Within LDA, In3AlN4 in Pmm2 is found to have a computed minimum direct band gap of 0.238 eV.
Within GW (G0W0@PBE), tetragonal NaLiAsPN4 in I-4, no. 82 (+1.5% uniaxial deformation along [001]) is found to have a computed minimum direct band gap of 6.195 eV.
Within PBEsol, Na7LiB4O10 in P1 (-1% biaxial strain in the (001) plane) is found to have a computed minimum direct band gap of 3.699 eV.
rhombohedral GeSi4C5 in R3m, no. 160 was studied in PBEsol+D3, where its computed minimum direct band gap equals 3.180 eV.